DFT results

Sr2P2O5 in #71 by MACE-MPA-0 (machine-learned potential) (remark: doubtful: it relaxed to a cell whose proportions differ from the given one's by over 8%) => cell volume per atom 20 Å^3/atom
BiAsSb2S3Te3 in #6 by r²SCAN+D3(BJ) => formation energy -0.2 eV/atom
Na2YBiTe4 in #10 by MACE-MPA-0 (machine-learned potential) => formation energy -1.0 eV/atom
Y2H2BrI3 in #187, P3m1 configuration, 15% heteroatomic pairs by DFT-LDA => calculated band gap Eg 2.6 eV
CrIr5As in P4/mmm by DFT (PBEsol) => mass per unit volume 17.76 g/cm³, ⟨dNN⟩ 2.548 Å, lattice parameter along the a axis 3.862 Å, lattice constant c 6.819 Å, mean first-shell distance at the Ir site 2.657 Å
In5GaAlP7 in R3m by r2SCAN meta-GGA => electron band mass 0.13 m0
LaNi2C4 in #141, cell parameters taken from LaNi2O4 by r2SCAN meta-GGA => ⟨dNN⟩ 1.942 Å, mean distance between the carbon site and the 2 closest atoms 1.880 Å
LaYRh2In4 in C2/m, at 3 GPa by SCAN => density of states N(E) averaged over approximately EF ± 0.4 eV 0.456 states/eV per atom